First-principles data

NiCuF6 (P-1)
functional: r2SCAN+U
theoretical Eg^dir: 0.77 eV

Sr2AsI (R-3m)
functional: DFT-r2SCAN
theoretical Eg^dir: 1.96 eV

MoVNbO8 (Cm)
functional: DFT-r2SCAN
theoretical Eg^dir: 1.90 eV

Th3Y4Te12 (Cm)
functional: r2SCAN+rVV10
theoretical Eg^dir: 1.46 eV

AgBa2LiAs2 (P-6m2)
functional: r2SCAN+rVV10
theoretical Eg^dir: 0.85 eV

BaLiTeF (P4/nmm)
functional: DFT-HSE06
theoretical Eg^dir: 3.37 eV
crystallographic density Dx: 4.88 g/cm3
signed distance to the hull of all other phases (positive above): 56 meV per atom

InTlTe2 (I-4m2)
functional: DFT-PBE
theoretical Eg^dir: 0.66 eV

Ba3Si2O7 (R3m)
functional: DFT-HSE06
theoretical Eg^dir: 4.11 eV
crystallographic density Dx: 4.67 g/cm3
signed distance to the hull of all other phases (positive above): 123 meV per atom

Th(PO2Cl2)(PO4) (P21/c)
functional: r2SCAN+rVV10
theoretical Eg^dir: 5.61 eV

RbBrCl4 (I4/mcm)
functional: r2SCAN+rVV10
theoretical Eg^dir: 2.47 eV

Li3B13N14 (P1)
functional: r2SCANh
theoretical Eg^dir: 3.99 eV
crystallographic density Dx: 2.06 g/cm3
signed distance to the hull of all other phases (positive above): 32 meV per atom

LiCuS (P-43m)
functional: DFT-HSE06
theoretical Eg^dir: 2.52 eV
crystallographic density Dx: 3.90 g/cm3
signed distance to the hull of all other phases (positive above): 19 meV per atom